Simulation summary

formula  functional  remark  result
Fm-3m Ir(111) on P63/mcm Sc5Ge3(0001)  r2SCAN+rVV10  -  work per unit area to separate the interface into two free surfaces 3.80 J/m2; shortest film–substrate distance 2.30 angstrom; Φ(Ir) − Φ(Sc5Ge3) 3.21 eV
tetragonal SnO2 (100) deposited on monoclinic Te2O5 (100), lattice match 2  r2SCAN+rVV10  -  work per unit area to separate the interface into two free surfaces 1.58 J/m2; shortest film–substrate distance 1.88 angstrom; interface dipole -0.373 eV
cubic Au (111) deposited on tetragonal SnO2 (110), lattice match 4  r2SCAN+rVV10  this method failed a lab check: work of separation  work per unit area to separate the interface into two free surfaces 1.02 J/m2
cubic YPt3 (100) deposited on cubic LiI (100), lattice match 2  r2SCAN+rVV10  this method failed a lab check: work of separation  work per unit area to separate the interface into two free surfaces 0.967 J/m2
cubic Al (110) deposited on cubic GaP (110)  r2SCAN+rVV10  this method failed a lab check: work of separation  work per unit area to separate the interface into two free surfaces 1.24 J/m2
cubic Ag (100) deposited on tetragonal SnO2 (110)  r2SCAN+rVV10  this method failed a lab check: work of separation  work per unit area to separate the interface into two free surfaces 1.30 J/m2
Pm-3m BaSnO3(100) on P4/nmm PrOBr(001), fit 2  r2SCAN+rVV10  -  work per unit area to separate the interface into two free surfaces 0.306 J/m2; shortest film–substrate distance 3.09 angstrom; interface dipole 0.495 eV
V (110) coating on Al-terminated Ti2AlC (0001)  r2SCAN+rVV10  -  reversible work per unit area to separate the interface into two free surfaces 3.90 J/m2; work of adhesion (capped at twice the metal surface energy) 3.90 J/m2; wetting angle 70.4 degrees; separation between the metal and substrate slabs 2.11 angstrom
trigonal Mg4Nb2O9 (0001) deposited on orthorhombic SnS (100)  r2SCAN+rVV10  -  work per unit area to separate the interface into two free surfaces 0.574 J/m2; shortest film–substrate distance 2.58 angstrom; interface dipole -0.0866 eV
orthorhombic Ta3S2 (010) deposited on hexagonal AlN (11-20)  r2SCAN+rVV10  this method failed a lab check: work of separation  work per unit area to separate the interface into two free surfaces 0.358 J/m2
tetragonal V3B2 (201) deposited on orthorhombic CaSnO3 (001)  r2SCAN+rVV10  this method failed a lab check: work of separation  work per unit area to separate the interface into two free surfaces 3.30 J/m2
trigonal La2O2S (0001) deposited on hexagonal MoS2 (0001)  r2SCAN+rVV10  -  work per unit area to separate the interface into two free surfaces 0.413 J/m2; shortest film–substrate distance 2.99 angstrom; interface dipole -0.310 eV
Pnma SrCaGe(001) on Pnma SrCaSi(001)  r2SCAN+rVV10  -  work per unit area to separate the interface into two free surfaces 1.61 J/m2; shortest film–substrate distance 3.06 angstrom; interface dipole 0.0119 eV
tetragonal RuO2 (110) deposited on tetragonal Pa (101)  r2SCAN+rVV10  -  work per unit area to separate the interface into two free surfaces 6.57 J/m2; shortest film–substrate distance 2.17 angstrom; Φ(RuO2) − Φ(Pa) 1.92 eV
P-31m Ta2N(10-10) on P42/nmc ZrO2(100), fit 2  r2SCAN+rVV10  this method failed a lab check: work of separation  work per unit area to separate the interface into two free surfaces 2.64 J/m2
TiO2 (101) [I4_1/amd] deposited on trigonal ZrSe2 (0001)  r2SCAN+rVV10  -  work per unit area to separate the interface into two free surfaces 0.282 J/m2; shortest film–substrate distance 2.86 angstrom; interface dipole 0.101 eV